When RhHg2 in P4/mmm (r2SCAN structure) is calculated with r2SCAN with spin–orbit coupling, the ρλ along the a axis at constant λ is 14.9 ×10⁻¹⁶ Ω m², the resistivity–mean free path product for transport along c, constant-λ approximation is 18.1 ×10⁻¹⁶ Ω m² and the resistivity × mean free path (constant MFP, based on direction-averaged conductivity) is 15.8 ×10⁻¹⁶ Ω m².
When the gas-phase dissociation Rh(SiH3)⁺ (rearranged) → Rh + SiH3⁺ is calculated with ωB97M-V//ωB97X-D3(BJ) (remark: not checked against measurements; a ground state's spin is unsure; an atom's spin-orbit lowering may be too small), the D(0 K) is 3.70 eV.
We ran r2SCAN-D4//ωB97X-D3(BJ) on gaseous SiH2(thf) (name: dihydrido(tetrahydrofuran)silicon) (remark: not checked against measurements) and found that its VIE is 7.17 eV, its adiabatic ionization energy is 6.37 eV, its adiabatic EA (anion relaxes to weakly associated fragments) is 0.64 eV and its anion vertical detachment energy (anion consists of loosely bound fragments) is 1.63 eV.
When a Ga atom (bonded to 4 O; to 5 O without the defect; 3.05 Å from the defect) at an O vacancy (charge +2; the missing O was bonded to 2 In and 1 Zn; nearest metals In at 2.1 Å, In at 2.4 Å, Zn at 2.7 Å, Ga at 3.1 Å and Zn at 3.4 Å) in amorphous phase of In-Ga-Zn-O with 2:1:2 cation stoichiometry is calculated with LAK on r2SCAN geometries (remark: such values missed their lab check; a learned potential made the glass), the C_Q(⁷¹Ga) is 13.2 MHz.
When the bond-breaking step CH3CH2I* → CH2CH2I* + hydrogen adatom on ruthenium (0001) with a preadsorbed CH3 density of 5.9 nm⁻² (1.02 nm² of surface per periodic cell) is calculated with RPBE//rev-vdW-DF2 (remark: the saddle is mainly another motion than the bond's breaking; the clean surface's value is doubtful; further bonds break past the saddle; the top lies below the separated reactants or products), the ΔΔE_TS (covered − clean, each vs. gas phase) is 0.60 eV.
When the reaction Al(Me-amd)Cl* → AlCl* + Me-amd* on Al-terminated θ-CuAl2(001) (Me-amd: N,N'-dimethylacetamidinate) is calculated with harmonic transition-state theory on rev-vdW-DF2 (remark: this method missed its lab check on barriers; the saddle has no imaginary mode on a rigid slab), the log10(k_f/s⁻¹) at 200 °C is 8.1, the log10(k_f/s⁻¹) at 300 °C is 9.2, the log10(k_f/s⁻¹) at 400 °C is 9.9 and the 300 °C reverse rate constant per site at unit coverages, log10(k/s⁻¹) is 11.2.
When the Ga–vacancy pair in diamond-cubic germanium (M_tot = 1 μ_B at q = -2, M_tot = 0 μ_B at q = -3) is calculated with HISS (remark: this method missed its lab check), the (2-/3-) level relative to the valence band maximum is 0.78 eV and the (2-/3-) level's depth below the conduction band minimum is 0.28 eV.
We ran DFT (PBEsol) on antipolar orthorhombic (Pbca) HfO2 with Mg on 3.12% of the cation sites and compensating vacancies on 1.56% of the O sites (clamped to the polar phase's (001) plane at -1% biaxial strain, in its own lowest orientation, one quasi-random Hf31MgO63 cell) (remark: not checked against measurements) and found that its energy relative to the polar orthorhombic Pca2_1 film is -18.6 meV per formula unit.